| formula | symmetry | method | calculated least direct gap [eV] | calculated band gap with spin-orbit coupling [eV] | density [g/cm³] | energy above competing phases [meV/atom] |
|---|---|---|---|---|---|---|
| TaTi2GaO8 | P2/c, No. 13 | r²SCANh | 4.59 | 4.44 | 6.33 | 10 |